| crystal | symmetry | case | theory | remark | on-site spring constant k_min of iron in the most compliant direction [eV/Å²] | middle eigenvalue of the on-site force-constant matrix of Fe [eV/Å²] | maximum principal value of the onsite force-constant tensor Φ_ii of the iron atom [eV/Å²] |
|---|---|---|---|---|---|---|---|
| AlSb | F-43m | interstitial Fe, charge +1, 3 unpaired electrons | PBEsol | sensitive to a small gap between the defect's levels | 1.5 | 1.5 | 2.3 |